First-principles data

| crystal | case | functional | remark | mean of the two in-plane principal stresses (tension taken as positive) [GPa] |
|---|---|---|---|---|
| Ca-doped SrTiO3 perovskite (4 Ca replacing Sr per 8 f.u.) | one quasi-random cell, (001) film at +1% biaxial strain, space group Pm | DFT-PBEsol | not checked against measurements; for one orientation of the dopants | 1.5 |